Simulation summary

a free-standing (112) film of 8 cation layers cut from tetragonal (P42/nmc) HfO2 (indexed on a 3.6 × 3.6 × 5.2 Å cell, with 1 × (O replaced by 2 F) on each face per 36 Å² cell) was studied in r2SCAN+rVV10 (remark: not checked against measurements; it may have no barrier to the lower form; only metastable), where its layer-averaged bond length for cation layer 1 (layer 1 outermost, both faces averaged) equals 2.062 Å, its layer-averaged bond length for cation layer 2 (layer 1 outermost, both faces averaged) equals 2.104 Å, its layer-averaged bond length for cation layer 3 (layer 1 outermost, both faces averaged) equals 2.141 Å and its layer-averaged bond length for cation layer 4 (layer 1 outermost, both faces averaged) equals 2.117 Å.

Within r2SCAN+rVV10, a freestanding ZrO₂ membrane with (101) faces and 8 cation layers, derived from the polar oIII polymorph (Pca2_1) (polar axis [001], H₂O-covered surfaces (2 H₂O/37 Å² each)) (remark: not checked against measurements; it may have no barrier to the lower form; only metastable) is found to have an average bond length in cation layer 1 from the positive polar surface of 2.121 Å, an average bond length in cation layer 2 from the positive polar surface of 2.134 Å, an average bond length in cation layer 3 from the positive polar surface of 2.142 Å, an average bond length in cation layer 4 from the positive polar surface of 2.136 Å, an average bond length in cation layer 5 from the positive polar surface of 2.137 Å and an average bond length in cation layer 6 from the positive polar surface of 2.138 Å.

Within r2SCAN+rVV10, a freestanding anatase (I41/amd) TiO₂ (100) slab with 8 cation layers (unpassivated) (remark: not checked against measurements) is found to have a layer-averaged bond length for cation layer 1 (layer 1 outermost, both faces averaged) of 1.881 Å, a layer-averaged bond length for cation layer 2 (layer 1 outermost, both faces averaged) of 1.950 Å, a layer-averaged bond length for cation layer 3 (layer 1 outermost, both faces averaged) of 1.937 Å and a layer-averaged bond length for cation layer 4 (layer 1 outermost, both faces averaged) of 1.947 Å.

an unsupported (110) nanosheet comprising 5 cationic layers of m-Hf₀.₅Zr₀.₅O₂ (P21/c) (Hf and Zr alternating from plane to plane, clean and uncapped) was studied in r2SCAN+rVV10 (remark: not checked against measurements), where its ⟨d_bond⟩ in cation layer 1 from the higher-E_vac face equals 2.040 Å, its ⟨d_bond⟩ in cation layer 2 from the higher-E_vac face equals 2.146 Å, its ⟨d_bond⟩ in cation layer 3 from the higher-E_vac face equals 2.127 Å, its ⟨d_bond⟩ in cation layer 4 from the higher-E_vac face equals 2.131 Å and its ⟨d_bond⟩ in cation layer 5 from the higher-E_vac face equals 2.072 Å.